DFT results

compound	space group	case	method	remark	result
electron-impact ion-pair formation of N⁺ and I⁻ from gas-phase NI	-	-	ωB97M-V//ωB97X-D3(BJ)	not checked against measurements	minimum energy thermochemically required for the reaction at 0 K 13.15 eV
CH$_3$C(C)CH$_2$* → CH$_3$C(C)CH* + H* on Rh(111)	-	-	harmonic transition-state theory on rev-vdW-DF2	this method missed its lab check on barriers	log₁₀ of the forward rate constant k$_f$ (s⁻¹) at 200 °C 8.8; log₁₀ of the forward rate constant k$_f$ (s⁻¹) at 300 °C 9.6; log₁₀ of the forward rate constant k$_f$ (s⁻¹) at 400 °C 10.2; log10 of the reverse rate constant in s⁻¹ at 300 °C, per site at unit coverages 8.2
TaN	P$\bar{6}$m2, #187	freestanding 0.43-nm-thick (0001)-oriented thin film, 3 atomic layers, both faces Ta-terminated, 300 K, current along [1-100]	PBEsol on rescaled r²SCAN geometries	not checked against measurements; functionals differ widely on its moments	width-normalized ballistic conductance at ΔE$_F$ = -0.2 eV 10.3 G₀/nm; width-normalized ballistic conductance at ΔE$_F$ = -0.1 eV 9.70 G₀/nm; width-normalized ballistic conductance at ΔE$_F$ = +0.1 eV 6.64 G₀/nm; width-normalized ballistic conductance at ΔE$_F$ = +0.2 eV 3.92 G₀/nm
vitreous HfO$_2$	-	one He atom, at one cell's bottleneck, in a ring of 5 Hf and 5 O atoms, centred 0.93 Å from the nearest atom of the undisturbed glass, closest contact He to Hf 1.95 Å	r²SCAN on r²SCAN+rVV10 geometries	not checked against measurements; a learned potential made the glass; bonds of the glass change	E$_{TS}$ − E$_{gas}$ for permeation (TS: highest point of the easiest path through the glass, gas: free-gas reference state) 1.31 eV; migration barrier from the lowest-energy site to the highest saddle point on the most favorable path through the glass 1.03 eV
SiMe3Cl adsorbed on amorphous SiO2 with 4.1 F per nm²	-	coverage 0.69 per nm², intact	rev-vdW-DF2//r²SCAN+rVV10	not checked against measurements; one small patch, and a learned potential made the glass; the surface is metastable, as it has a lower form	adsorption energy, defined as E(adsorbate/surface) − E(surface) − E(free adsorbate) -0.48 eV
amorphous InGaZnO$_4$ with 6.9 × 10¹⁴ OH groups/cm²	-	reaction O-GaCl2* + H2O → O-GaCl(OH)* + HCl (co-reactant's ligand exchange; following O-H* + GaCl3 → O-GaCl2* + HCl; the grafted Ga is bonded to one O and one OH of the surface), 1.16 nm² cell	r²SCAN+rVV10	one patch of a glass that a learned potential made	highest occupied level of the slab relative to the vacuum level after the reaction and removal of any gaseous product -7.08 eV; slab LUMO energy relative to vacuum after the reaction step (any gaseous product removed) -4.90 eV; change in slab dipole per cell along the outward normal from before to after the step, once any volatile product has left 0.22 e Å
Σ41 (910)[001] symmetric tilt grain boundary in bcc W	-	-	r2SCAN meta-GGA	may depend on the cell's size	largest cavity radius, center to nearest nucleus 2.38 Å
ZrRhSn	P$\bar{6}$2m, #189	r2SCAN structure	HSE06 hybrid DFT	-	⟨v$_F$⟩ 6.09 ×10⁵ m/s
Ni2In3	P-3m1	-	r2SCAN meta-GGA	not checked against measurements	a-axis ρ₀λ figure of merit in the constant-mean-free-path approximation 12.9 ×10⁻¹⁶ Ω m²; (ρ₀λ)_c, constant mean free path 19.8 ×10⁻¹⁶ Ω m²; ρλ averaged over directions at constant λ 14.6 ×10⁻¹⁶ Ω m²
bare Ru(0001) surface	-	reaction [C6H5N]H* + Ta(NtBu)(NMe2)3 → [C6H5N]Ta(NtBu)(NMe2)2* + HNMe2 (Ta(NtBu)(NMe2)3 = (tert-butylimido)tris(dimethylamido)tantalum) at a full inhibitor layer of aniline (bound by aniline → C6H6N* + ½ H2; 1.9 per nm²), 1.57 nm² cell, gas at 10 Pa	transition-state theory on optB88-vdW//r²SCAN+rVV10	not checked against measurements; with estimated vibrations	common logarithm of the net per-site reaction rate in s⁻¹ at 150 °C, competition from other reactions ignored -0.8; common logarithm of the net per-site reaction rate in s⁻¹ at 250 °C, competition from other reactions ignored -2.0; common logarithm of the net per-site reaction rate in s⁻¹ at 350 °C, competition from other reactions ignored -2.7
α-PdBi$_2$	C2/m, #12	r2SCAN structure, axes b < c < a	r²SCAN + SOC	-	ρλ product (constant mean free path, from the direction-averaged conductivity) 23.2 ×10⁻¹⁶ Ω m²
dissociation of adsorbed SiHF into SiH* and F* on Si-terminated Mo$_3$Si(110)	-	-	harmonic transition-state theory on rev-vdW-DF2	this method missed its lab check on barriers	log₁₀ of the forward rate constant k$_f$ (s⁻¹) at 200 °C 5.4; log₁₀ of the forward rate constant k$_f$ (s⁻¹) at 300 °C 6.7; log₁₀ of the forward rate constant k$_f$ (s⁻¹) at 400 °C 7.6; log10 of the reverse rate constant in s⁻¹ at 300 °C, per site at unit coverages 7.7